Computed values

When the band of the rock of SiH3 bonded to Ge (2 modes per cell) at the reacting site after the step SiH3Cl(g) → SiH3* + Cl* (at the two atoms of one dimer (bare Ge and bare Ge)) on (001) face of silicon (2×1 structure, rest of the surface covered with H) (2.4 nm² cell) is calculated with rev-vdW-DF2 (remark: not checked against measurements; the product may have lower forms), the per-cell infrared absorption intensity for light polarized normal to the surface is 1.0 km/mol.
When the band of the symmetric C-H stretch of CH3 bonded to N (2 modes per cell) at the reacting site after the step O-Hf(C5H5)(NMe2)2* → O-HfH(C5H5)(NMe2)* + MeN=CH2 (earlier: HfCp(NMe2)3 binds at O-H and loses NMe2 as HNMe2) on α-cristobalite SiO2(101) surface with 4.9 single silanol groups per nm² (1.6 nm² cell) is calculated with rev-vdW-DF2 (remark: not checked against measurements; the product may have lower forms), the per-cell infrared absorption intensity for light polarized normal to the surface is 34 km/mol.